| crystal | space group | theory | result |
|---|---|---|---|
| W3N4 | I-43d | HSE06 | density 15.63 g/cm³; energy above competing phases 879 meV/atom |
| RhTl | Pm-3m | r2SCAN+rVV10 | density 14.56 g/cm³; energy above competing phases 76 meV/atom; cohesive energy 4.00 eV/atom; states at Fermi level 0.75 per eV per atom |
| Lu<sub>2</sub>SCl<sub>4</sub> | C2/c | r2SCAN | density 3.73 g/cm³; energy above competing phases 21 meV/atom; cohesive energy 4.89 eV/atom |
| Zr<sub>12</sub>Co<sub>15</sub>Al<sub>32</sub> | P4/mmm | r2SCAN | density 5.42 g/cm³; energy above competing phases 7 meV/atom; cohesive energy 4.87 eV/atom; states at Fermi level 0.42 per eV per atom |